Computed values

r2SCAN+rVV10 predicts that the reaction HfCl4 → HfCl3* + Cl* at a full inhibitor layer of acetic acid (bound by AcOH → C2H3O2* + ½ H2; 7.6 per nm²) on clean Ru(0001) (supercell area of 1.57 nm²) (remark: the inhibitors move aside, over an unknown barrier) has a Bader charge of the reacting Ru atom at the transition state of 0.17 e, a Bader charge of the reacting Hf atom at the transition state of 2.47 e and a Bader charge of the reacting Cl atom at the transition state of -0.59 e.